* α-cristobalite SiO2(101) with 4.9 single silanols per nm², C atom (in C12H34N4Zr; bonded to 3 H and C; C-C 1.52 Å) of reacted Zr(NEtMe)4 (turned into C12H34N4Zr (with H2 from the slab, on O)), coverage 0.61 per nm²: PBEsol ΔSCF on r²SCAN+rVV10 geometries (remark: its lab check passed, but had no case like this; other products may be lower) core-level C 1s binding energy (from the vacuum level of the adsorbate-free surface, calibrated to one measured line) 290.59 eV
* AlN (wurtzite), Li content 8.33% and P content 8.33% of cation sites, stress-free, one quasi-random Al40Li4P4N48 cell: r²SCAN+rVV10 mean Bader charge of Al 2.50 e, mean Bader charge of Li 0.87 e, mean Bader charge of P 3.43 e, mean Bader charge of N -2.44 e
* C in Fd-3m, Mo on C's site, charge -1, 1 unpaired electron: DFT-HSE06 (remark: rough, as its electronic state depends on the k-points; the force constants are rough) on-site force constant of Mo (softest direction) 41.7 eV/Å², on-site force constant of Mo (intermediate direction) 42.0 eV/Å², on-site force constant of Mo (stiffest direction) 43.2 eV/Å²
* clean (110) face of AlAs, neutral Zn atom on Al's site, 1.36 nm² cell: RPBE//r²SCAN+rVV10 (remark: r2SCAN+rVV10 missed its lab check; may include the trapping of the dopant's carrier) segregation energy from the sixth atomic layer to the top atomic layer (negative if favourable) -0.46 eV, segregation energy from the sixth atomic layer to the second atomic layer (negative if favourable) 0.11 eV, segregation energy from the sixth atomic layer to the third atomic layer (negative if favourable) 0.01 eV, segregation energy from the sixth atomic layer to the fourth atomic layer (negative if favourable) 0.00 eV
* gaseous ZnEt2(NCMe), name: (acetonitrile)diethylzinc: B2GP-PLYP-D3(BJ)//ωB97X-D3(BJ) (remark: not checked against measurements; the ion is at best metastable; a dipole-bound anion wouldn't show in this basis) adiabatic electron affinity -0.12 eV
* β-gallium oxide in C2/m, monoclinic, (Va_Ga + Va_O) complex, in its lowest form at each charge: DFT-HSE06 (remark: not checked against measurements) relaxation volume (charge 0) -3.6 Å³
* amorphous gallium zinc oxide with an atomic Ga:Zn ratio of 1:2, Ga atom (bonded to 4 O; 3.49 Å from the defect) at interstitial H (charge +1; as a hydroxyl; nearest metals Zn at 2.5 Å, Zn at 2.7 Å, Zn at 2.8 Å, Ga at 2.8 Å and Ga at 3.1 Å): HSE06 on r²SCAN geometries (remark: such values missed their lab check; a learned potential made the glass; includes a lasting rearrangement of the glass; the sign means little, as η is near 1) quadrupole coupling C_Q of ⁷¹Ga -28.3 MHz
* Al2O3 on cation-terminated In0.5Ga0.5As(001), O atom (bonded to 3 Al at 1.78 to 1.79 Å; 2.5 Å from the defect's centre; 5.7 Å into the amorphous Al2O3 from the interface) at an O vacancy (charge +2; 4.5 Å into the amorphous Al2O3 from the interface) in a stack: HSE06 ΔSCF (remark: atoms' shifts narrowly missed their lab check; one small model of the interface; the alloy is an ordered stand-in) core-level O 1s binding-energy shift (relative to the same atom without the defect) 1.75 eV